Simulation summary

Cd4ZnHgTe6 in Pm, +2.25% [010] uniaxial strain, lateral dimensions fixed | r2SCAN+D3(BJ) | m_e*: 0.07 m0
bcc barium | SevenNet-0 (machine-learned potential) | elastic stiffness constant C11: -6.69 GPa | elastic stiffness constant C12: 16.97 GPa | elastic stiffness constant C44: 16.18 GPa; vs expt.: C11 = 12.6 GPa (single crystal), C12 = 8 GPa (single crystal), C44 = 9.5 GPa (single crystal)
ordered InTe0.5Se0.5, 2D slab | PBEsol+D3(BJ) | computed band gap: 1.16 eV
Rb2Fe2Zn4O7 in P42/mnm | PBE+U | net spin moment: 0.00 μB per atom
Mg4CBr4 in I4/mmm, at 6 GPa | GGA-PBE (remark: doubtful) | hole conductivity effective mass (directional harmonic mean): 0.450 m0
cadmium orthosilicate in I-42d | HSE06@PBE | computed smallest valence-to-conduction band gap at the same k-point: 3.062 eV
Ag5F3I2 in Immm, under 3 GPa pressure | PBE+D3(BJ) | computed band gap: 0.00 eV
RuNiCuAl in P4mm, +2% [001] uniaxial strain, lateral dimensions fixed | GGA-PBEsol (remark: doubtful) | tension-positive uniaxial stress: 5.063 GPa
Ru2Rh in Cmcm, -3% equibiaxial strain in (100) | rSCAN | electronic DOS in a window of about ±0.2 eV centered on the Fermi energy: 0.797 states/eV per atom
3R-niobium disulfide, shear strain of +0.75% between the [0001] and [11-20] directions | GFN1-xTB (tight binding) | computed band gap: 0.00 eV; vs expt.: unstrained NbS2 (2H, P63/mmc): band gap = 0 eV (a metal, no gap)
RuNi3Si8 in Cmmm | PET-OMat-S (machine-learned potential) (remark: without LO-TO splitting) | top zone-centre optical mode: 403 1/cm
Ti7Nb in Im-3m | GGA-PBE | compression modulus: 114 GPa
GeSiCSn in P3m1, -2.4% [11-20] uniaxial strain, lateral dimensions fixed | GGA-PBE | electronic DOS in a window of about ±0.2 eV centered on the Fermi energy: 0.077 states/eV per atom | elastic strain energy: 6.548 meV/atom | tension-positive uniaxial stress: -4.468 GPa
InAlP2 in P3m1 | GGA-PBE | hole conductivity effective mass (directional harmonic mean): 0.290 m0
MnFeNi6 in P4/mmm, -2% biaxial strain in the (001) plane | MEAM (force field) | elastic strain energy: 7.414 meV/atom | mean in-plane stress σ_∥ (positive = tensile): -5.454 GPa
ordered Ga0.5Al0.5BN2 in P-6m2 | DFT-LDA | m_e*: 0.74 m0
ordered Sn1.5GeSi0.5N4 in Pm, +1% equibiaxial strain in (001) | GGA-PBEsol | cell volume per atom: 14.2 Å³ per atom
CdMnTi2O6 in Pmc21 | PBE+U | a: 7.639 Å | lattice constant b: 5.307 Å | c lattice constant: 5.466 Å
Sc2TiSiO7 in Cm, +0.5% strain applied along the [100] axis | optB88-vdW | computed band gap: 4.12 eV
ordered Ba0.5Sr0.5ZrO3 in Pmm2 | GGA-PBEsol | compression modulus: 155 GPa
Zr2Ge2TeO in P4mm | r²SCAN (remark: doubtful) | electronic DOS in a window of about ±0.2 eV centered on the Fermi energy: 0.143 states/eV per atom
ordered MgBr1.5I0.5 in P3m1 | PBE+D3(BJ) | E_form: -1.63 eV atom⁻¹
antimony trisulfide in C2/m, +3% equibiaxial strain in (001) | r2SCAN+D3(BJ) | minimum optical phonon frequency ω_min at the Γ point (imaginary modes negative): 24.70 1/cm
Cu3Au-type HfIr3 | GGA-PBE | electronic DOS in a window of about ±0.2 eV centered on the Fermi energy: 0.723 states/eV per atom | average Fermi velocity: 4.797 10⁵ m/s